beta-trisilicon tetranitride, Ge substituting for N, 3-coordinate N site, mean N–Si bond length 1.73 Å, spin-only moments 1 μB (charge +2) and 0 μB (charge +1) / DD-r2SCAN (remark: one charge is never the lowest (negative U); such values missed their lab check) / emission bandwidth at 0 K for electron capture by a center of charge +2: 0.65 eV
monoclinic hafnium(IV) oxide, P substituting for O, O site in a shell of 3 Hf, mean radius 2.08 Å, charge states +2 and +1 with net moments of 1 μB and 0 μB respectively, the +1 state being metastable / HISS (remark: it has rearranged away from the named sites; one charge is never the lowest (negative U); the host also self-traps holes; such values missed their lab check) / emission FWHM at 0 K for hole capture in charge state +1: 0.52 eV
InGaZnO4 (indium gallium zinc oxide) in P2/m, Al–vacancy defect pair (Al_Ga–V_O), cation-ordered model, O sublattice site surrounded by 2 Ga + 2 Zn at 1.99 Å on average, spin moment 1 μB at charge +1 and 0 μB at charge 0, higher-energy local minimum at charge +1 / HISS (remark: one charge is never the lowest (negative U); the pair isn't bound at some charges; such values missed their lab check) / emission FWHM at 0 K for hole capture in charge state 0: 0.48 eV
GaN (gallium mononitride), Si substituting for N, M_tot = 1 μ_B at q = +2, M_tot = 2 μ_B at q = +1, metastable state at q = +1 / DD-r2SCAN (remark: it has rearranged away from the named sites; one charge is never the lowest (negative U); the same atoms are lower as another defect; such values missed their lab check) / emission FWHM at 0 K for hole capture in charge state +1: 0.36 eV
sinoite (disilicon dinitride oxide), N monovacancy, net magnetization 1 μB (q = 0), 0 μB (q = -1) / DD-r2SCAN (remark: the same atoms are lower as another defect; such values missed their lab check) / emission bandwidth at 0 K for electron capture by a center of charge 0: 0.66 eV / emission FWHM at 0 K for hole capture in charge state -1: 0.66 eV
4H-carborundum in P63mc, C–H defect pair (C_Si–H_i), at the h site of Si, total magnetic moment 0 μ_B for q = +1 and 1 μ_B for q = 0, metastable configuration for q = +1 / DFT-r2SCAN (remark: such values missed their lab check) / emission bandwidth at 0 K for electron capture by a center of charge +1: 0.39 eV / emission FWHM at 0 K for hole capture in charge state 0: 0.40 eV
beta-Ga2O3 in C2/m, Cu on Ga's site, on the Ga site with 6 O neighbours at a mean 2.00 Å, net spin 2 μB at charge 0 and 1 μB at charge -1 / DD-r2SCAN (remark: such values missed their lab check) / emission bandwidth at 0 K for electron capture by a center of charge 0: 0.59 eV
cubic diamond (carbon), single vacancy, M_tot = 2 μ_B at q = 0, M_tot = 3 μ_B at q = -1, metastable state at q = 0 / DD-r2SCAN (remark: such values missed their lab check) / emission bandwidth at 0 K for electron capture by a center of charge 0: 0.21 eV / emission FWHM at 0 K for hole capture in charge state -1: 0.23 eV